r2SCAN ΔSCF on r2SCAN+rVV10 geometries run on HfO2 (amorphous, 6.7 surface OH per nm²), surface O atom (bonded to 2 Hf, and to O of the adsorbate; 2.2 Å below the adsorbate-free surface's top heavy atom) beside adsorbed atomic O, adsorbed at a surface density of 0.84 × 10¹⁴ per cm² (remark: its lab check passed, but had no case like this; one small patch, and a learned potential made the glass; a bond of the surface opens; less sure, as electrons probably drifted into a level that the hole pulls down) finished: core-level O 1s binding energy (from the vacuum level of the adsorbate-free surface, calibrated to one measured line) = 536.33 eV, core-level O 1s binding-energy shift (relative to the substrate's own line) = 1.98 eV, final-state (screening) part of the O 1s shift (relative to the substrate's own line) = 0.23 eV